DFT results

[r2SCAN+SOC] SrPtSi [P213], electrons (remark: The undoped crystal's own electrons and holes change the coefficient by 10 μV/K or more up to 10²¹ per cm³ at 300 K, up to 10²¹ at 600 K and up to 10²¹ at 900 K, and the second set's often at heavier doping and lower temperature too. Those values, of which some even have their sign reversed, hang on the overlap, and on giving electrons and holes the same relaxation time. HSE06 gives these bands no gap): absolute Seebeck coefficient S(T = 600 K) at doping level N = 1e+18 cm⁻³ = 14 μV/K, absolute Seebeck coefficient S(T = 600 K) at doping level N = 1e+19 cm⁻³ = 14 μV/K, absolute Seebeck coefficient S(T = 600 K) at doping level N = 1e+20 cm⁻³ = 14 μV/K, absolute Seebeck coefficient S(T = 600 K) at doping level N = 1e+21 cm⁻³ = 12 μV/K
[r2SCAN and PBEsol+U] MnThSe₃ [Cmcm]: high-frequency relative permittivity = 10.3, lattice contribution to the static dielectric constant = 16.6, refractive index n = 3.21, birefringence = 0.132, sub-gap reflectivity R = 0.275, electronic polarizability = 21.8 Å³ per formula unit